With DFT-PBEsol, we obtain for Pt/Si(3 ML)/GaP(110) a log₁₀(midgap DOS) of 13.68 per eV and cm² and a separation work of 2.44 J m⁻².
Calculations on Au/Si(3 ML)/GaAs(110) with DFT-PBEsol yield a log₁₀(midgap DOS) of 13.71 per eV and cm² and a separation work of 2.50 J m⁻².